crystal & space group & case & theory & remark & result \\
\hline
SrMgZn$_{2}$Al$_{2}$ & P$\bar{3}$m1 & - & GAM & doubtful: it relaxed to a cell whose proportions differ from the given one's by over 8% & calculated energy gap 0.00 eV \\
Al5AsSb4 & Imm2 & at 1 GPa & HSE06 & - & calculated minimum direct band gap 1.550 eV \\
BaMgO$_{2}$ & P3$_{1}$21 & - & HISS & - & calculated minimum direct band gap 5.569 eV \\
Cs$_{3}$VO$_{4}$ & Imm2 & - & HSE06 & without LO-TO splitting & ω$_{max}$(Γ) 863 cm^-1 \\
La$_{2}$CoIrGe$_{2}$ & P$\bar{4}$m2 & - & HSE06 & - & calculated energy gap 0.00 eV \\
LaNi$_{2}$PN & Cmcm & - & SevenNet-l3i5 (machine-learned potential) & - & formation energy from the elements -0.88 eV/atom \\
CaMnF$_{6}$ & R$\bar{3}$ & - & HISS & - & maximum local spin moment 2.652 μB \\
NiAlP & F-43m & - & BLYP & - & formation energy from the elements -0.50 eV/atom \\
CaNi2GaSi & I4mm & - & HSE06 & - & calculated energy gap 0.00 eV \\
Cu$_{3}$BS$_{4}$ & I$\bar{4}$2m & - & r2SCAN & - & theoretical density 4.365 g/cm^3; average distance from each atom to its closest neighbor 2.054 Å; lattice parameter a 5.016 Å; unit-cell parameter c 9.967 Å; average nearest-neighbor distance at the 4-coordinate B site 1.932 Å \\
IrPtAl$_{2}$ & Cmme & on the lattice of IrCuAl2 & r2SCAN & - & density of states within about 0.2 eV of the Fermi energy 0.407 states/eV per atom \\
BaCdPt2In & F222 & - & HSEsol & - & calculated energy gap 0.00 eV \\
Ba$_{2}$GaO$_{3}$Br & P4/nmm & - & evGW0@r²SCAN & - & calculated energy gap 3.54 eV \\
LiScPtSi & F$\bar{4}$3m & - & WC & - & bulk modulus B$_{0}$ 131 GPa \\
KAgAsCl$_{6}$ & C2 & - & r2SCAN & - & volume per atom 29.3 Å³ per atom \\
ordered Hf$_{0.25}$Zr$_{0.75}$O$_{2}$ & P1 & - & r²SCAN+D3(BJ)-ATM & doubtful: it includes the strain energy of another functional's geometry & HfO$_{2}$–ZrO$_{2}$ mixing energy (Pca21 endmembers as reference) 0.097 meV per atom \\